## tetragonal GeP (space group I4mm)
MS-B86bl results
remark: doubtful: it includes the strain energy of another functional's geometry
energy relative to the P-3m1 structure: 30.84 meV/atom